| Crystal | Symmetry | Case | Theory | Cell volume per atom [Å3/atom] |
|---|---|---|---|---|
| monoclinic SnGe4SiN8 | C2/m, monoclinic | ε_biax = +2.4% in the (010) plane | PET-OMAD-S (machine-learned potential) | 10.6 |